Computed values

1. cubic Cr₄InCuS₈ (F4̄3m): DFT (PBE) ΔH_f -0.69 eV/atom
2. MgCdTe2 (P3m1): DFT (PBE) (remark: doubtful) static relative permittivity 9.7
3. CdHgPb3Se5 (Imm2): PET-MAD-S 1.6 (machine-learned potential) (remark: without LO-TO splitting) top zone-centre optical mode 173 1/cm
4. rhombohedral ordered Mg₀.₂Zn₀.₈Se (R3m): DFT (PBE) mass density 4.663 g/cm^3, ⟨d_NN⟩ 2.491 Å, a 4.089 Å, unit-cell edge length c 50.20 Å, average of the 4 shortest interatomic distances from the Se site 2.507 Å
5. VTeSe, sheet: DFT (PBE) total magnetic moment per atom 0.32 μB per atom
6. monoclinic SnGe₂O₆ (C2), +2% biaxial strain in the (010) plane, other dimensions held: MACE-MPA-0 (machine-learned potential) elastic strain energy 2.627 meV atom⁻¹, half-trace of the in-plane stress tensor (compression negative) 1.291 GPa
7. tetragonal SnZrPb₂O₆ (P4/mmm), at 4 GPa: DFT-LDA hole eff. mass (directional harmonic avg.) 0.457 m_0
8. trigonal ordered Ga₀.₅Al₀.₅P (P3m1): r2SCAN meta-GGA electron effective mass 0.36 m_0
9. Pd3Rh3SbBi5 (Cm), +2.4% uniaxial strain along [010]: DFT-LDA computed VBM–CBM gap 0.00 eV
10. rhombohedral perovskite AlLaO₃: HSE06@PBE computed minimum direct band gap 5.992 eV [expt.: band gap = 5.6 eV (perovskite)]
11. trigonal GeSi₃C₃Sn (P3m1): WC D(E) averaged from about 0.2 eV below to about 0.2 eV above E_F 0.153 states/eV per atom
12. orthorhombic Bi₂NiFe (Cmmm), -1.2% uniaxial strain along [100]: DFT (PBEsol) D(E) averaged from about 0.4 eV below to about 0.4 eV above E_F 0.821 states/eV per atom, spin polarisation near the Fermi level -29.38 %, maximum local spin moment 2.395 μB, elastic strain energy 0.912 meV atom⁻¹, uniaxial stress σ (positive in tension) -1.182 GPa
13. V2IrNiSi2 (R3m): PET-OMat-S (machine-learned potential) volume 14.8 Å3/atom
14. CdGeAs2 (Aem2): r2SCAN meta-GGA a 8.422 Å, cell length b 8.382 Å, unit-cell edge length c 11.57 Å, mass density 5.449 g/cm^3, ⟨d_NN⟩ 2.468 Å [expt.: CdGeAs2 (chalcopyrite, I-42d): density = 5.6 g/cm³ (pycnometric)]
15. hexagonal ReTiSe₄ (P6̄m2), at 2 GPa: PBE+D3(BJ) total magnetic moment per atom 0.07 μB per atom
16. CrN (I4/mmm), -0.8% uniaxial strain along [110]: revPBE (remark: doubtful: it includes the strain energy of another functional's geometry) elastic strain energy 2.744 meV atom⁻¹